crystal; symmetry; case; theory; result
Ta₂IrGa₃; No. 194; -; r²SCAN; "interband ε2 (0.5 eV) 74; interband ε2 (0.75 eV) 40; interband ε2 (1 eV) 32; interband ε2 (1.25 eV) 27; interband ε2 (1.5 eV) 22; interband ε2 (2 eV) 18"
NaSbF₄; No. 14; -; r2SCAN+rVV10; bulk modulus 21 GPa
Cs₂GeSe₃; No. 12; -; r2SCAN+rVV10; "field gradient Vzz (Ge) -8.20 ×10²¹ V/m²; field gradient's asymmetry (Ge) 0.77; quadrupole coupling size (Ge) 38.8 MHz; highest NQR line (Ge) 6.15 MHz"
Y₂CuGe₄; No. 38; -; r²SCAN; energy of formation -0.6 eV/atom
Ti₅Si₂Sb₂; No. 64; Mössbauer hyperfine parameters of 121Sb; r²SCAN; "isomer shift against InSb (Sb) 1.28 mm/s; quadrupole coupling (Sb) -3.93 mm/s; field gradient Vzz (Sb) 8.96 ×10²¹ V/m²; field gradient's asymmetry (Sb) 0.71"
C₁₅H₁₁F₃N₂O₂Pd; No. 9; -; r2SCAN+rVV10; "energy above hull 303 meV/atom; cohesive energy 5.12 eV/atom; density 1.95 g/cm³"
La₂EuGe₂S₈; No. 9; -; r2SCAN+rVV10; "electrons per atom (filled shells, La 5d) 1.6; electrons per atom (filled shells, La 4f) 0.2; band centre from the valence band top (filled shells, La 4f) -3.55 eV; electrons per atom (filled shells, Eu 5d) 1.2; electrons per atom (filled shells, Eu 4f) 6.9; band centre from the valence band top (filled shells, Eu 4f) -0.07 eV"
Dy9Sb5O5; P4/n; -; r²SCAN; "interband ε2 (3 eV) 9.4; interband ε2 (5 eV) 8.8"
NiSbO₂Cl; No. 11; -; r2SCAN+U+rVV10; "hole density of states mass 1.8 m_e; effective density of valence states at 300 K 6e+19 per cm³; distance to the next valence band of its spin 0.19 eV"
CaZnAs₂; No. 129; -; r²SCAN; "colour CIELAB (L*) 56; colour CIELAB (a*) 8; colour CIELAB (b*) -12; colour CIELAB (C*) 15"
Tl2TiSi3O9; P63/m; -; r²SCAN; "electrons per atom (filled shells, Si 3p) 0.9; band centre from the valence band top (filled shells, Si 3p) -4.87 eV; electrons per atom (filled shells, O 2p) 5.1; band centre from the valence band top (filled shells, O 2p) -2.97 eV"
Sc₅MgNi₆; No. 71; -; r²SCAN; "colour CIELAB (L*) 67; colour CIELAB (a*) 8; colour CIELAB (b*) 0.00; colour CIELAB (C*) 8"